Calculated properties

When VPd2Pt [P4/mmm] ((100) in-plane biaxial strain of -2.4%) is calculated with rSCAN, the magnetization M is 0.34 μB per atom.
We ran HSE06 on TiSiO4 [I-4] and found that its cell parameter a is 5.564 Å, its cell parameter along the c axis is 7.870 Å, its ρ is 1.907 g cm⁻³ and its mean NN distance is 1.646 Å.
When LaCuO2 [P63/mmc] is calculated with OFR2, the electron band mass is 0.85 m₀.
We ran HSE06 on ordered In0.75Ga0.25P0.75As0.25 [Amm2] ((001) in-plane biaxial strain of +3%) and found that its calculated direct gap Eg,dir is 0.885 eV, its E_strained − E_unstrained is 13.49 meV atom⁻¹ and its average in-plane stress (σxx + σyy)/2 (tensile > 0) is 2.800 GPa.
We ran WC on Mg2AuAg [Fm-3m] and found that its near-Fermi-level density of states (DOS, window half-width ≈ 0.2 eV) is 0.271 states/eV per atom and its Fermi-surface average of vF is 12.71 10⁵ m/s.
We ran mTASK on Cd2Zn4S3Se3 [P3m1] (-0.5% biaxial strain in the (10-10) plane) and found that its calculated direct gap Eg,dir is 2.409 eV.
We ran PBEsol on SrMgC2O6 [R-3] (-1% biaxial strain in the (0001) plane) (remark: without LO-TO splitting) and found that its top zone-centre optical mode is 1443 cm⁻¹.
When CdGe2I6 [C2/m] is calculated with SCAN+rVV10, the calculated VBM–CBM gap is 2.25 eV.